First-principles data

free-standing h-BN monolayer with one B vacancy, the 3 atoms bordering it swapped for O, plus one Al adatom / rev-vdW-DF2 on r2SCAN+rVV10 geometries (remark: not checked against measurements) / through-sheet diffusion barrier from where the atom lands: 1.42 eV
Na adatom on suspended graphene with a V<sub>4</sub> vacancy (a C atom plus its three nearest neighbours) / rev-vdW-DF2 on r2SCAN+rVV10 geometries (remark: not checked against measurements; leaving the opening costs more) / through-sheet diffusion barrier from where the atom lands: 0.85 eV
one Ni atom on a free-standing graphene membrane with a F-terminated nanopore made by removing one six-membered ring, with 6 rim atoms bearing one F each / r2SCAN+rVV10 (remark: not checked against measurements; a trap on the path costs more to leave) / through-sheet diffusion barrier from where the atom lands: 0.96 eV
single Rh atom on suspended 1H-MoS<sub>2</sub> monolayer with a nearest opposite-face pair of S vacancies at 2% biaxial tension / HSE06+rVV10 on r2SCAN+rVV10 geometries (remark: not checked against measurements; leaving the opening costs more) / through-sheet diffusion barrier from where the atom lands: 1.31 eV
one Ta atom on substrate-free monolayer 1H-MoSe<sub>2</sub> with a Mo-centred vacancy complex that includes all six Se neighbours, three from each face / r2SCAN+rVV10 (remark: not checked against measurements; the empty opening is metastable; leaving the opening costs more) / through-sheet diffusion barrier from where the atom lands: 1.00 eV
Y (single atom) / free-standing 1L h-BN with tetravacancy (1 N + 3 adjacent atoms missing) / rev-vdW-DF2 on r2SCAN+rVV10 geometries (remark: not checked against measurements; leaving the opening costs more) / through-sheet diffusion barrier from where the atom lands: 0.00 eV
isolated Cu atom on suspended single-layer h-BN containing a V_B, strained 4% biaxially in tension / HSE06+rVV10 on r2SCAN+rVV10 geometries (remark: not checked against measurements; leaving the opening costs more) / through-sheet diffusion barrier from where the atom lands: 0.34 eV
single Ru atom on free-standing monolayer 1H-MoTe<sub>2</sub> with one Te of the top layer substituted by O / rev-vdW-DF2 on r2SCAN+rVV10 geometries (remark: not checked against measurements; a trap on the path costs more to leave; from below, a trap on the path costs more to leave; assumes that the spin changes freely) / activation energy for passing through the sheet from above, starting from the landing site: 1.68 eV / E<sub>a</sub> for penetration of the sheet from below, from the landing site: 0.23 eV
Zn single atom + V_Se(top) in free-standing 1H-MoSe<sub>2</sub> monolayer / r2SCAN+rVV10 (remark: not checked against measurements) / activation energy for passing through the sheet from above, starting from the landing site: 3.86 eV / E<sub>a</sub> for penetration of the sheet from below, from the landing site: 2.72 eV
one Re atom on free-standing pristine monolayer 1H-MoS2 / r2SCAN+rVV10 (remark: not checked against measurements; the top is a crossing of two electronic states; a trap on the path costs more to leave; assumes that the spin changes freely) / through-sheet diffusion barrier from where the atom lands: 1.50 eV
one W atom on free-standing pristine monolayer 1T-PtS2 / rev-vdW-DF2 on r2SCAN+rVV10 geometries (remark: not checked against measurements; assumes that the spin changes freely) / through-sheet diffusion barrier from where the atom lands: 1.78 eV
In single atom + V_Se(top) in free-standing 1H-MoSe<sub>2</sub> monolayer / RPBE on r2SCAN+rVV10 geometries (remark: not checked against measurements) / activation energy for passing through the sheet from above, starting from the landing site: 5.67 eV / E<sub>a</sub> for penetration of the sheet from below, from the landing site: 5.11 eV
lone In atom on a one-layer-thick, defect-free h-BN membrane without a substrate / HSE06+rVV10 on r2SCAN+rVV10 geometries (remark: not checked against measurements) / through-sheet diffusion barrier from where the atom lands: 9.28 eV
Au adatom on freestanding pristine 1H-WSe<sub>2</sub> monolayer, biaxially stretched by 2% / RPBE on r2SCAN+rVV10 geometries (remark: not checked against measurements) / through-sheet diffusion barrier from where the atom lands: 3.84 eV
single Ru atom on free-standing monolayer 1H-MoSe<sub>2</sub> with a single Mo vacancy / r2SCAN+rVV10 (remark: not checked against measurements; the atom falls into the opening, which then holds it; a hop in from further out wasn't calculated; leaving the opening costs more) / through-sheet diffusion barrier from where the atom lands: 0.00 eV
Ir (single atom) / free-standing 1L h-BN with tetravacancy (1 B + 3 adjacent atoms missing) / RPBE on r2SCAN+rVV10 geometries (remark: not checked against measurements; leaving the opening costs more) / through-sheet diffusion barrier from where the atom lands: 0.05 eV